Calculated properties

Task: estimate the DD-PBE0 on HSE06 geometries result for the N-N pair (N_O–N_O) in monoclinic ZrO2 (charge +1, spin 1/2, on the O site with 3 Zr at a mean 2.09 Å and the O site with 3 Zr at a mean 2.09 Å, about C1 symmetry, nucleus: O with 3 Zr at 2.06 to 2.12 Å, 2.74 Å from the atom with the most spin).
Answer: ¹⁷O isotropic hyperfine coupling constant -6.03 MHz, ¹⁷O anisotropic HFCC A_aniso (A∥ = A_iso + 2A_aniso) -3.06 MHz, eQV_zz/h at the ¹⁷O nucleus -0.82 MHz and atomic spin population (Voronoi partitioning) 0.018 electrons

Q: What does DD-PBE0 on HSE06 geometries give for an oxygen divacancy (V_O–V_O) in theta-Al2O3 (charge -1, spin 1/2, on the O site with 3 Al at a mean 1.83 Å and the O site with 3 Al at a mean 1.79 Å, about C1 symmetry, nucleus: O with 3 Al at 1.79 to 1.87 Å, 4.2 Å from the atom with the most spin)?
A: The ¹⁷O isotropic hyperfine coupling constant is -38.2 MHz, the ¹⁷O anisotropic HFCC A_aniso (A∥ = A_iso + 2A_aniso) is -3.01 MHz, the eQV_zz/h at the ¹⁷O nucleus is 2.52 MHz and the atomic spin population (Voronoi partitioning) is 0.024 electrons.

Q: What does PBEsol on HSE06 geometries give for Sr on Hf's site next to Zr on Hf's site in monoclinic HfO2 (P21/c) (charge -1, spin 1/2, about C1 symmetry, nucleus: O with 1 O at 2.09 Å and 4 Hf at 2.18 to 2.42 Å, 2.09 Å from the atom with the most spin)?
A: The ¹⁷O isotropic hyperfine coupling constant is -59.9 MHz, the ¹⁷O anisotropic HFCC A_aniso (A∥ = A_iso + 2A_aniso) is -59.9 MHz, the eQV_zz/h at the ¹⁷O nucleus is -5.57 MHz and the atomic spin population (Voronoi partitioning) is 0.380 electrons.

Task: estimate the r2SCAN on HSE06 geometries result for N on O's site next to Sc on Hf's site in HfZrO4 (Pc) (polar orthorhombic phase, Hf and Zr in alternate (001) planes, charge +3, spin 1/2, on the O site with 2 Hf and 1 Zr at a mean 2.11 Å, about C1 symmetry, nucleus: O with 2 Hf at 2.12 to 2.21 Å and 2 Zr at 2.14 to 2.30 Å, 2.53 Å from the atom with the most spin) (remark: in a test radical the isotropic part was over 25% off the all-electron value).
Answer: ¹⁷O isotropic hyperfine coupling constant -6.50 MHz and ¹⁷O anisotropic HFCC A_aniso (A∥ = A_iso + 2A_aniso) -3.61 MHz